According to LDA, VNiGa [I4mm] has an average DOS within approximately ±0.4 eV of the Fermi level of 0.772 states/eV per atom.

According to PBEsol, a (0001)-oriented film of MnPt2Ni9 (about 12 Å thick ({111} on the underlying cubic axes), with Co for the outermost Ni) has a calculated Eg of 0.00 eV.

According to SG4, the (001) surface of MgY2 [Cmcm] (10.8 Å film) has an E_vac − EF of 3.38 eV.

According to HSE06, the point defect Se_Te in CsRbHgTe [F-43m, No. 216] (1 in 8) (remark: doubtful: it includes the strain energy of another functional's geometry) has an energy of substitution of 0.09 eV.

According to HSE06, a (0 1 0)-oriented HfNb2P surface [Cmcm, No. 63] (4.9 Å film) (remark: doubtful) has an average DOS within approximately ±0.2 eV of the Fermi level of 0.872 states/eV per atom.

According to r2SCAN+rVV10, the neutral point defect v_Te (site 3 of 3) in Cd3SeTe2 [P2, No. 3] (24-atom cell, from the pure elements) (remark: doubtful: it includes the strain energy of another functional's geometry) has an E_form of 2.80 eV.

According to PBEsol, a (11-20)-oriented CdInSbSe surface [R3m, No. 160] (11.2 Å film) has a surface formation energy of 0.34 J m⁻².

According to r2SCAN+D3(BJ), the neutral point defect v_La (next to 3 N and 3 O) in La6CN2O3 [C2/m, No. 12] (36-atom cell) has an average DOS within approximately ±0.4 eV of the Fermi level of 0.193 states/eV per atom.

According to HISS, a free-standing 2D crystal of ZrP2O6F2 has an electron affinity (EA) of 2.79 eV.

At the PET-MAD-S 1.6 (machine-learned potential) level, the point defect B_C (site 2 of 3) in Nb8C3N5 [Amm2, No. 38] (1 in 6) shows an energy of substitution of 0.97 eV.

At the r²SCAN level, the neutral point defect v_Cu (site 1 of 2) in MgCu6Al [P-6m2, No. 187] (24-atom cell) shows an average outward displacement of the defect's nearest neighbors of -0.010 Å and a greatest distance moved by any host atom of 0.181 Å.

At the PBEsol level, Cs2WOBr2Cl3 [Fmm2] shows a mean atomic volume of 29.8 Å³ per atom.

At the WC level, a (11-20)-oriented TiPd4Al3 surface [R-3m, No. 166] (8.7 Å film) (remark: doubtful: it includes the strain energy of another functional's geometry) shows a surface formation energy of 1.59 J m⁻².

According to r2SCAN+rVV10, a (11-20)-oriented SrNiF6 surface [R-3m, No. 166] (3.6 Å film) has an electron affinity (EA) of 6.92 eV.

At the PBEsol level, a (1 1 0)-oriented ScMnRh2 surface [Fm-3m, No. 225] (4.4 Å film) shows a surface formation energy of 1.84 J m⁻².

According to LDA, the neutral point defect Si_i in ordered Sn0.2Si0.8 [Imma, No. 74] (50-atom cell) (remark: doubtful) has a total magnetic moment per cell of 0.000 Bohr magnetons.